Computed values

Task: estimate the HSE result for cubic Pb2ScBiO6 in Fm-3m, cubic (lattice parameters set to Pb2ScNbO6 values).
Answer: calculated minimum vertical band gap 3.723 eV and orientationally averaged effective hole mass (harmonic average) 0.592 m₀

Task: estimate the MACE-MPA-0 (machine-learned potential) result for orthorhombic Fe6Al2SnPb3 in Imm2, orthorhombic (at 9 GPa).
Answer: cell volume per atom 16.9 Å3/atom

Q: What does GGA-PBEsol give for Hg4SiGe3 in Pmm2?
A: The cell volume per atom is 26.4 Å3/atom.

Q: What does optPBE-vdW give for orthorhombic ScTeCl in Pmmn, orthorhombic?
A: The me* is 1.84 m₀.

Task: estimate the HLE17 result for orthorhombic B4BiAsSb2 in Amm2, orthorhombic.
Answer: strong-absorption edge at α = 10 × 10⁴ cm⁻¹ 2.523 eV, R(589 nm) 35.10 %, n at 589 nm 3.902, imaginary refractive index (589 nm) 0.143, n at 193 nm 1.772 and imaginary refractive index (193 nm) 3.105

Task: estimate the rVV10 result for monoclinic ordered Hf0.5Ti0.5Se2 in Cm, monoclinic.
Answer: enthalpy of formation -1.16 eV atom⁻¹

Q: What does DFT-LDA give for cubic Sn3MgS4 in Pm-3m, cubic?
A: The DOS near EF (about ±0.2 eV) is 0.087 states/eV per atom.

Task: estimate the HLE17 result for monoclinic Y2CoMnCSi2 in Cm, monoclinic.
Answer: DOS near EF (about ±0.2 eV) 0.544 states/eV per atom